nonpolar orthorhombic HfO2 (space group Pbcn) containing uncompensated V_O on 3.12% of the O sites, coherent with the polar phase's (111) plane at +2% biaxial strain, in its own energetically preferred orientation, Hf32O62 simulation cell
functional: r2SCAN+rVV10
ECN of Hf: 5.7
mean Hf bond length: 2.087 Å
ECN of O: 2.9
mean O bond length: 2.088 Å